How well do first-principles methods describe Sr3Ge2O4Se3 (R3m)?

### Band gap
| source | value | notes |
|---|---|---|
| r²SCAN+rVV10 | 2.83 eV | calculated |
| hybrid DFT (HSE06) | 3.43 eV | calculated |
| experiment | 2.96 eV | trigonal |

### Density
| source | value | notes |
|---|---|---|
| r²SCAN+rVV10 | 4.66 g/cm³ | calculated |
| experiment | 4.6 g/cm³ | trigonal, calculated from X-ray cell |